DFT results

An O atom (bonded to 2 In, 1 Ga and 1 Zn at 1.89 to 2.36 Å) in InGaZnO4 in the amorphous phase (melt-quench model no. 1, without defects) was studied in LAK on r²SCAN geometries (remark: such values missed their lab check; a learned potential made the glass), where its ¹⁷O quadrupole coupling C_Q (eQV_zz/h) equals 1.51 MHz.